Within r2SCAN, the F-O pair (F off-centre on a vacant Ru site and interstitial O) in Ru [P63/mmc] (96-site supercell, 2.15 Å apart, sharing no host neighbours, F beside 3 Ru, O beside 3 Ru) is found to have a change in relaxation volume upon pair formation of -4.1 Å^3, a max. displacement of a matrix atom of 0.13 Å, a net Bader charge of fluorine of -0.64 e, a shortest fluorine-ruthenium distance of 2.06 Å, a displacement of F from the ideal lattice site of 0.99 Å and a net Bader charge of oxygen of -0.85 e.